Simulation summary

SnSi4C [Imm2], external pressure of 8 GPa | DFT (PBEsol) | DOS within ~0.2 eV of EF: 0.226 states/eV per atom
HfMoSi [P-62m], on the lattice of TaMoSi | LDA (VWN) | DOS within ~0.2 eV of EF: 0.917 states/eV per atom
RuSrBa2O6 [I4/m], -1.5% biaxial strain parallel to (001) | PBEsol+SOC (remark: not the ground state) | DOS within ~0.2 eV of EF: 0.498 states/eV per atom | maximum spin magnetic moment on a single atom: 1.214 μ_B | max. abs. orbital moment on a single atom: 0.052 μ_B
L12 Ni3Ge [Pm-3m], +1.6% uniaxial strain along [111] | r2SCAN-L | DOS within ~0.2 eV of EF: 0.623 states/eV per atom | average Fermi velocity: 1.428 10⁵ m/s | energy relative to the unstrained structure: 2.417 meV per atom | axial stress under uniaxial loading (tensile positive): 4.247 GPa
Pt4Ti3 [I4/mmm], ε_[100] = +1.6%, uniaxial | LDA (VWN) | DOS within ~0.2 eV of EF: 0.784 states/eV per atom
Ga2Sb [P63/mmc], +1.2% uniaxial strain along [0001] | DFT-LDA | DOS within ~0.2 eV of EF: 0.414 states/eV per atom
CdZnGa6 [P4/mmm] | DFT (PBEsol) | DOS within ~0.2 eV of EF: 0.364 states/eV per atom
Ti4Mo [I4/m] | r2SCAN+rVV10 | DOS within ~0.2 eV of EF: 1.488 states/eV per atom